DFT results

monoclinic HfO2 (P21/c), Os on Hf's site, charge -2 by r2SCAN meta-GGA (remark: such values missed their lab check, which had only other elements; the frozen core may make Hf's shifts 10 to 20% too large) → initial-state Hf 4f binding-energy shift from the perfect crystal (one atom 3.9 Å from the defect's centre, the lower in value of 2 sorts there) -0.63 eV, initial-state Hf 4f binding-energy shift from the perfect crystal (one atom 3.9 Å from the defect's centre, the higher in value of 2 sorts there) -0.51 eV